Crystal  Space group  Case  Functional  Remark  Heat of formation [eV/atom]
monoclinic Fe2Au6Cu  C2/m, No. 12  -  mBEEF  doubtful: it includes the strain energy of another functional's geometry  -0.03
monoclinic Ag7Cu3  C2/m, No. 12  -  MACE-MPA-0 (machine-learned potential)  -  0.05
orthorhombic K2LiP  Cmcm, No. 63  -  r²SCAN  -  -0.51
tetragonal ScTiMn2Cu8Ga4  I4/mmm, No. 139  -  PET-OMat-S (machine-learned potential)  -  -0.17
trigonal CsKNaP  P-3m1, No. 164  -  LDA  -  -0.42
triclinic RuIrNi3Al5  P-1, No. 2  P-1 configuration, 33% heteroatomic pairs  PET-OMat-S (machine-learned potential)  -  -0.56
tetragonal HgFeRh4Al2  P4/mmm, No. 123  -  optB88-vdW  doubtful: it includes the strain energy of another functional's geometry  -0.43
cubic AuSnSb  F-43m, No. 216  -  GGA-PBEsol  -  -0.07
tetragonal BeCdGe2As4  I-42m, No. 121  -  PET-MAD-S 1.6 (machine-learned potential)  -  -0.15
tetragonal Ir2GeSi  P4/nmm, No. 129  -  r²SCAN  -  -0.25
orthorhombic LaY2RhPd2Ge3  Amm2, No. 38  -  MACE-MPA-0 (machine-learned potential)  -  -0.90
tetragonal Lu4ScAl5  P4/mmm, No. 123  -  PET-OMat-S (machine-learned potential)  -  -0.38
orthorhombic Sc2NiSi4  Ibam, No. 72  -  r²SCAN  -  -0.45
Ge2H6O2S  Cmcm  -  r²SCAN+D3(BJ)  -  -0.19
triclinic Cu2CdGeS4  P1, No. 1  -  GGA-PBEsol  -  -0.42
perovskite YRuO3  -  -  r²SCAN  -  -2.49
Li2MgBr4  Cmmm  -  PBEsol+D3(BJ)  doubtful: it includes the strain energy of another functional's geometry  -1.79
rhombohedral Zr2Hf2C3N  R-3m, No. 166  -  SCAN+rVV10  -  -1.36
As4SeO7  P-1  -  rev-vdW-DF2  -  -1.04
orthorhombic Pb3ZnSe2Te2  Pmm2, No. 25  -  r²SCAN  -  -0.53
monoclinic TiSnS4  P2/m, No. 10  -  SOGGA  doubtful: it includes the strain energy of another functional's geometry  -0.81
monoclinic TaCo5  C2/m, No. 12  -  HSE  doubtful  -0.13
trigonal Cs2LiVI6  P-3m1, No. 164  -  GGA-PBEsol  -  -1.26
hexagonal Ti6IrS2  P-62m, No. 189  -  LDA  doubtful: it includes the strain energy of another functional's geometry  -0.98